DFT results

## BaNiCuGe in R3m, No. 160
r2SCAN results
DOS at EF: 0.42 per eV per atom